| compound | space group | case | functional | remark | result |
|---|---|---|---|---|---|
| Ta3Nb2C2N3 | P3m1 | - | HSE06 | - | DOS within ~0.4 eV of E$_{F}$ 0.362 states/eV per atom |
| Y4ZnN3 | P63/mmc | neutral N interstitial, 48-atom cell | r²SCAN+rVV10 | - | DOS within ~0.4 eV of E$_{F}$ 0.346 states/eV per atom |
| TiVS3 | P21/m | Sb substituting for S (4-fold site), 1 in 18 | HISS | doubtful: the cells may be in different spin or electronic states, so their differences needn't come from the stated change | DOS within ~0.4 eV of E$_{F}$ 0.330 states/eV per atom |
| niobium gallium carbide Nb$_{4}$GaC$_{2}$ | R$\bar{3}$m | - | HSEsol | - | DOS within ~0.4 eV of E$_{F}$ 0.340 states/eV per atom |
| intermetallic Mg$_{3}$ZrCu$_{4}$ | R$\bar{3}$m | neutral Zr on the Mg site (14-fold site), 32-atom cell | PBEsol | - | DOS within ~0.4 eV of E$_{F}$ 0.486 states/eV per atom |
| intermetallic TiFeCoGa | F$\bar{4}$3m | neutral Co-site vacancy, 32-atom cell | r2SCAN | - | DOS within ~0.4 eV of E$_{F}$ 0.398 states/eV per atom |
| titanium aluminum phosphide Ti$_{3}$AlP | Cmcm | - | BEEF-vdW | - | DOS within ~0.4 eV of E$_{F}$ 0.869 states/eV per atom |
| intermetallic Hf$_{2}$NbPd$_{9}$ | P4/mmm | Mo incorporated on the Hf sublattice, 1 in 4 | HSEsol | - | DOS within ~0.4 eV of E$_{F}$ 0.248 states/eV per atom; spin polarisation of the electronic states near the Fermi level 57.97 %; M$_{tot}$ per cell 4.766 Bohr magnetons; maximum spin magnetic moment on a single atom 2.750 Bohr magnetons |
| tetragonal Heusler SnRh$_{2}$Fe | - | neutral Fe on the Sn site, 32-atom cell | r2SCAN | - | DOS within ~0.4 eV of E$_{F}$ 0.461 states/eV per atom; spin polarisation of the electronic states near the Fermi level -40.47 %; M$_{tot}$ per cell 37.35 Bohr magnetons; maximum spin magnetic moment on a single atom 3.516 Bohr magnetons |
| intermetallic Au$_{3}$Sn$_{2}$Bi | P2$_{1}$/m | - | PBEsol | - | DOS within ~0.4 eV of E$_{F}$ 0.418 states/eV per atom; shear modulus (VRH average) 9.69 GPa; Young's modulus (Voigt–Reuss–Hill average) 28.00 GPa; ν$_{VRH}$ 0.444; polycrystalline longitudinal sound velocity 2.794 km/s; transverse sound velocity v$_{t}$ of the polycrystalline aggregate 0.886 km/s |
| PdSe2 | Pa-3 | Bi substituting for Pd, 1 in 8 | r²SCAN+SOC | - | DOS within ~0.4 eV of E$_{F}$ 0.520 states/eV per atom |
| calcium palladium arsenide CaPd$_{6}$As$_{4}$ | P$\bar{6}$m2 | - | PBEsol | - | DOS within ~0.4 eV of E$_{F}$ 0.529 states/eV per atom |
| iron manganese sulfide FeMn$_{2}$S$_{4}$ | Cm | - | PBEsol | - | DOS within ~0.4 eV of E$_{F}$ 0.709 states/eV per atom; maximum spin magnetic moment on a single atom 3.282 Bohr magnetons |
| Zr2Ta2WC5 | C2/m | neutral C vacancy (next to 2 Ta and 4 Zr), 30-atom cell | PBEsol | - | DOS within ~0.4 eV of E$_{F}$ 0.325 states/eV per atom |
| Ta$_{4}$B$_{7}$P | Pmm2 | middle pair | r2SCAN | - | DOS within ~0.4 eV of E$_{F}$ 0.335 states/eV per atom |
| ordered Ni$_{5}$AlSe$_{0.5}$S$_{1.5}$ | Amm2 | - | rev-vdW-DF2 | - | DOS within ~0.4 eV of E$_{F}$ 0.575 states/eV per atom; mixing enthalpy with respect to I4/mmm Ni$_{5}$AlSe$_{2}$ and I4/mmm Ni$_{5}$AlS$_{2}$ -0.763 meV/atom |
| Co2FeSi | Fm-3m | Mg substituting for Fe, 1 in 8 | TASK | - | DOS within ~0.4 eV of E$_{F}$ 0.156 states/eV per atom; spin polarisation of the electronic states near the Fermi level 76.07 %; M$_{tot}$ per cell 42 Bohr magnetons; maximum spin magnetic moment on a single atom 3.121 Bohr magnetons |
| HfZr3SeTe7 | Pm | As substituting for Te (site 5 of 7), 1 in 14 | r2SCAN | - | DOS within ~0.4 eV of E$_{F}$ 0.223 states/eV per atom |
| intermetallic Mg$_{2}$Pd$_{3}$Sn$_{2}$ | R3m | Cd incorporated on the Pd sublattice (site 2 of 3), 1 in 12 | optB86b-vdW | - | DOS within ~0.4 eV of E$_{F}$ 0.378 states/eV per atom |
| Pt$_{3}$TeSe$_{2}$S$_{3}$ | Cm | - | TM | - | DOS within ~0.4 eV of E$_{F}$ 0.198 states/eV per atom |
| intermetallic La$_{4}$NiPd$_{3}$Zn$_{2}$ | Cm | - | r2SCAN | - | DOS within ~0.4 eV of E$_{F}$ 0.724 states/eV per atom; shear modulus (VRH average) 20.19 GPa; Young's modulus (Voigt–Reuss–Hill average) 55.75 GPa; maximum phonon frequency at Γ (simulation cell) 169.2 cm-1; mixing enthalpy with respect to Immm La$_{2}$Ni$_{2}$Zn and Immm La$_{2}$Pd$_{2}$Zn 3.417 meV/atom; ν$_{VRH}$ 0.381 |
| LaY3As4 | Cmmm | neutral Y vacancy (site 1 of 2), 48-atom cell | r2SCAN | - | DOS within ~0.4 eV of E$_{F}$ 0.205 states/eV per atom |
| NiSiP$_{2}$ | P3m1 | - | v2-sregTM | - | DOS within ~0.4 eV of E$_{F}$ 0.374 states/eV per atom |
| Ti₆IrBi | Pm3̄, #200 | Ni_Ir center, 1 out of 4 | PBEsol | - | DOS within ~0.4 eV of E$_{F}$ 1.144 states/eV per atom |
| Si4C | C2/m | neutral Si vacancy (site 3 of 4), 30-atom cell | GFN1-xTB (tight binding) | - | DOS within ~0.4 eV of E$_{F}$ 0.221 states/eV per atom |
| ScMnFe4 | F-43m | Mo substituting for Fe, 6.25% Mo | r2SCAN | doubtful | DOS within ~0.4 eV of E$_{F}$ 0.914 states/eV per atom; spin polarisation of the electronic states near the Fermi level -44.44 %; M$_{tot}$ per cell 45.36 Bohr magnetons; maximum spin magnetic moment on a single atom 3.770 Bohr magnetons |
| Ag$_{2}$MgTeSe$_{4}$ | Imma | Cu incorporated on the Mg sublattice, 1 in 4 | HSE06 | - | DOS within ~0.4 eV of E$_{F}$ 0.182 states/eV per atom |
| intermetallic Zr$_{3}$Au$_{3}$Cu$_{2}$ | P$\bar{6}$2m | - | r²SCAN+SOC | - | DOS within ~0.4 eV of E$_{F}$ 0.819 states/eV per atom |
| hafnium cobalt antimonide Hf$_{5}$Co$_{2}$Sb | Fmmm | Mo incorporated on the Hf sublattice (3-fold site), 1 in 20 | AM05 | - | DOS within ~0.4 eV of E$_{F}$ 0.987 states/eV per atom |
| yttrium germanide Y$_{2}$Ge$_{3}$ | Immm | neutral Ge-site vacancy (9-fold site), 25-atom cell | r2SCAN | - | DOS within ~0.4 eV of E$_{F}$ 0.344 states/eV per atom |
| intermetallic BaPtPd$_{2}$Ga$_{4}$ | R$\bar{3}$m | neutral Pd on the Ga site (4-fold site), 32-atom cell | r2SCAN | - | DOS within ~0.4 eV of E$_{F}$ 0.354 states/eV per atom |
| hafnium cobalt nickel silicide Hf$_{2}$CoNiSi$_{2}$ | R3m | - | HSE06 | - | DOS within ~0.4 eV of E$_{F}$ 0.271 states/eV per atom; spin polarisation of the electronic states near the Fermi level -85.72 %; maximum spin magnetic moment on a single atom 1.357 Bohr magnetons |